sodium yttrium bromide (R3) / DFT-PBE / net magnetic moment μ 0.0 μ_B/atom